First-principles data

ordered Zr0.5Hf0.5O2 (space group I-4m2), +3% biaxial strain in the (001) plane by DFT (PBEsol) -> me* 0.60 m_e